Within ωB97X-D3(BJ), gaseous ReO2H⁻ (doublet, anion of: hydridodioxorhenium) is found to have a distance from the rhenium centre to a ligand oxygen atom of 1.721 Å, a Re–H interatomic distance of 1.707 Å, an angle between the Re–H and Re–O bonds of 115 ° and an O–Re–O angle of 130 °.